Simulation summary

ωB97X-D3(BJ) predicts that the gas-phase protolysis Pt(MeCp)(CH3)3 + HBr → Pt(CH₃)₃Br + MeCpH (MeCpH: 1-methylcyclopentadiene) has an entropy change of the reaction at 298 K and 1 bar of 50.5 J/(mol K) and a zero-point energy correction to the reaction enthalpy of 8.8 kJ/mol.